Calculated properties

At the HSE06 level, ordered In$_{0.25}$Ga$_{0.25}$Al$_{0.5}$Sb in No. 1 (P1 order with 50% unlike pairs) (remark: doubtful: it includes the strain energy of another functional's geometry) shows an E$_{rel}$ (reference: Cm ordering, 46% unlike pairs) of 0.674 meV atom⁻¹.
At the r2SCAN level, In$_{4}$NPAs$_{2}$ in No. 1 (P1 order with 58% unlike pairs) shows an E$_{rel}$ (reference: Cm ordering, 46% unlike pairs) of -9.774 meV atom⁻¹.